DFT results

We ran PBEsol on the (10-11) surface of Nb7Rh6 (R-3m) (4.4 Å film) and found that its calculated energy gap is 0.00 eV. When a zinc atom occupying a nickel lattice site in cubic perovskite NiO3Sr (1 in 8) is calculated with MS-PBEl (remark: doubtful: it includes the strain energy of another functional's geometry), the substitution energy E_sub is 0.08 eV. When Ni substituting for Pt (site 2 of 2) in Pt3AuZn4 (P4/mmm) (1 in 12) is calculated with r²SCAN+rVV10 (remark: doubtful: it includes the strain energy of another functional's geometry), the substitution energy E_sub is 0.81 eV. We ran optPBE-vdW on a hexagonal FeGaIr(10-10) slab (P-62m, hexagonal) (4.1 Å film) (remark: doubtful: it includes the strain energy of another functional's geometry) and found that its surface energy per unit area is 1.78 J m⁻². We ran mBEEF on a (010) film of Al2BAs3 (about 11 Å thick (on the ordered crystal's own axes), with P for the outermost As) and found that its electron affinity is 3.95 eV. We ran MVS on the (111) surface of VRh3 (Pm-3m) (8.7 Å film) and found that its work function is 4.95 eV. When cubic MoO2 (Fm-3m, cubic) is calculated with r2SCAN, the highest spin moment of any atom is 1.458 μB. We ran HISS on a (001) film of KNaZnSe2 (about 8 Å thick (on the ordered crystal's own axes), with S for the outermost Se) and found that its ionisation energy is 5.52 eV. We ran r2SCAN on P substituting for C (site 1 of 4) in Hf5ZrC4N2 (P3m1) (1 in 16) and found that its D(E) averaged from about 0.4 eV below to about 0.4 eV above E_F is 0.175 states/eV per atom. When orthorhombic CuMo2Ru5 (Amm2, orthorhombic) is calculated with PBEsol, the D(E) averaged from about 0.4 eV below to about 0.4 eV above E_F is 0.783 states/eV per atom. We ran rev-vdW-DF2 on monoclinic As4Bi4S3Se8Te (Pm, monoclinic) (remark: doubtful: the gap is so narrow that the bands may be inverted) and found that its m_h* (harmonic average over directions) is 0.234 m_e. When Y2Pt9Sb (P4/mmm) is calculated with AM05, the D(E) averaged from about 0.4 eV below to about 0.4 eV above E_F is 0.513 states/eV per atom. When a neutral O vacancy (next to 1 Ge and 1 Si) in GeSiO4 (P2221) (24-atom cell, from the pure elements) is calculated with MACE-MPA-0 (machine-learned potential), the formation energy E_f is 4.40 eV. When a trigonal AuIn2Ni(11-20) slab (P-3m1, trigonal) (8.3 Å film) is calculated with HSE06, the calculated energy gap is 0.00 eV. When Cr4AgZnSe8 (F-43m) is calculated with MS0, the calculated energy gap is 0.00 eV. When a neutral H interstitial in CsKSeF6 (P312) (27-atom cell) is calculated with r2SCAN, the largest atomic shift in the host crystal is 0.076 angstrom.